First-principles data

| compound | case | functional | remark | result |
|---|---|---|---|---|
| β-Si3N4(0001) terminated with 6.0 NH2 and 6.0 NH groups per nm² | reaction N-Ta(NMe2)4* + N2H4 → N-Ta(NMe2)3(NHNH2)* + HNMe2 (co-reactant's ligand exchange; following N-H* + Ta(NMe2)5 → N-Ta(NMe2)4* + HNMe2; the grafted Ta is bonded to one NH of the surface), periodic cell with a 1.50 nm² cross section | transition-state theory on rev-vdW-DF2//r2SCAN+rVV10 | r2SCAN+rVV10 missed its lab check on barriers; a higher saddle may lie on the way | log10 surface reaction rate constant (s⁻¹, from the adsorbed state, 100 °C) -2.8; log10 surface reaction rate constant (s⁻¹, from the adsorbed state, 200 °C) 0.4; log10 surface reaction rate constant (s⁻¹, from the adsorbed state, 300 °C) 2.5; log10 surface reaction rate constant (s⁻¹, from the adsorbed state, 400 °C) 4.0 |
| α-cristobalite SiO2 cut along the (101) plane and hydroxylated to 4.9 Q³ Si–OH groups per nm² | etch step (*O)3Si(SH) + H2O(g) → (*O)2Si(OH)(SH) + *OH (H2O breaking the Si-O back bond), periodic slab with a lateral area of 1.63 nm² | transition-state theory on rev-vdW-DF2//r2SCAN+rVV10 | r2SCAN+rVV10 missed its lab check on barriers | log10 of the elementary-step rate constant in s⁻¹ from the adsorbed state at T = 25 °C -18.4; log10 of the elementary-step rate constant in s⁻¹ from the adsorbed state at T = 250 °C -5.3; log10 of the elementary-step rate constant in s⁻¹ from the adsorbed state at T = 600 °C 1.7 |
| unpassivated Si(100) p(2×2) surface with buckled dimers | reaction SiCl3* → SiCl2* + Cl* (further dissociation; following Si2Cl6 → SiCl3* + SiCl3*; the grafted Si is bonded to one Si of the surface; SiCl3 = trichlorosilyl), 1.18 nm² slab cell | transition-state theory on HSE06-D3(BJ)//r2SCAN+rVV10 | not checked against measurements; the path was followed in a higher electronic state | log k (base 10, s⁻¹), 100 °C 2.6; log k (base 10, s⁻¹), 200 °C 4.9; log k (base 10, s⁻¹), 300 °C 6.3; log k (base 10, s⁻¹), 400 °C 7.4 |
| otherwise H-covered Ge(001)-2×1 | reaction BCl2* + H* → BCl* + HCl(g) (elimination from an adsorbed fragment; the group's Cl leaves with the other site's H, and its B atom bonds to that site) at neighbouring atoms of two dimers in one row (Ge-BCl2 and Ge-H), 2.56 nm² cell | transition-state theory on RPBE//r2SCAN+rVV10 | not checked against measurements; a higher saddle may lie on the way | log k (base 10, s⁻¹), 300 °C -7.5; log k (base 10, s⁻¹), 400 °C -4.3; log k (base 10, s⁻¹), 500 °C -2.0 |